CrCs2O3 (C2/m) by r²SCAN+U → largest atomic moment 1.41 μB, magnetisation 0.00 T, lead of parallel spins over the best other order -27 meV per magnetic atom
K3W2Cl9 (R3m) by DFT (r2SCAN) → density 3.65 g/cm³, energy above competing phases 20 meV/atom, cohesive energy 3.71 eV/atom
AsF6Li (R-3) by DFT-PBE → density 3.10 g/cm³, energy above competing phases -97 meV/atom, cohesive energy 3.81 eV/atom
Na2O2Sn (C2/m) by DFT-PBE → energy of formation -1.40 eV/atom
KSiH3 (Pnma), compare: mixture by BEEF-vdW against the same mixture (remark: relaxed again to a volume 12% larger than its try's) → energy in BEEF-vdW above the mixture of its competing phases 15 meV per atom
Co4Mn11O24 (Cm) by r²SCAN+U → volume 10.3 Å³/atom
Ge2Ni3Pr (P6/mmm) by DFT-PBE → shear modulus 49.5 GPa, Young's modulus 131 GPa
Al3I13Na4 (P-43m) by DFT-PBE → net moment 0.00 μB/atom